DFT results

PBEsol (partly with r²SCAN force constants) + T-matrix and Boltzmann transport run on 4H-SiC, Co_C defect, 4H polytype, quasi-cubic (k) C site, charge +1, Co relaxed off the site, like an interstitial beside a vacancy, no free-carrier scattering, 1e20 defects/cm³, averaged over directions (remark: the same calculation in r2SCAN missed its lab check on dopants that give free carriers; the defect's scattering is probably a little low; from a small supercell, whose images affect the defect strongly; rough, as a distortion around the defect is nearly unstable) finished: relative reduction in κph (300 K) = 72 %, 300 K thermal resistivity rise due to defects = 6.1 m K/kW